DFT results

## SrScSb [P4/nmm]
r²SCAN+rVV10 results
modulus of elasticity in shear: 29 GPa
elastic modulus: 73 GPa

## Ni13Al2Te5 [I4/m]
DFT-r2SCAN results
bulk modulus: 31 GPa

## TiRu4Si5 [P4/mmm]
DFT-r2SCAN results
modulus of elasticity in shear: 126 GPa
elastic modulus: 317 GPa

## NbNi2Cu [I4/mmm]
DFT-r2SCAN results
formation energy per atom: -0.14 eV/atom